Si [Fd-3m, no. 227], argon interstitial at the 90° Shockley partial, Burgers vector 1/6⟨112⟩, line along ⟨110⟩, glide plane (111), core structure: glide set, with the single-period reconstruction, one defect per 15.4 Å of line
functional: DFT-r2SCAN
distance between Ar and its closest neighboring atom at the core, charge 0: 2.73 Å
Löwdin Q(Ar), core site, charge state 0: 0.23 e
lowest-energy site to core center distance (q = 0): 1.2 Å
excess Voronoi volume of its most stable site in the clean dislocation core, for charge state 0: 1.8 %